Calculated properties

We ran BEEF-vdW on InBPAs (R3m) and found that its formation energy from the elements is 0.02 eV/atom.

We ran PBEsol+D3 on N (elemental nitrogen) (P-1) (remark: doubtful) and found that its reciprocal of the direction-averaged inverse hole effective mass is 5.291 m0.

We ran HSE06+D3(BJ) on CH4N2Se (P21212) (remark: doubtful) and found that its reciprocal of the direction-averaged inverse hole effective mass is 1.223 m0.

We ran r2SCAN meta-GGA on MnRhCoSi (F-43m) and found that its bulk modulus B is 222 GPa.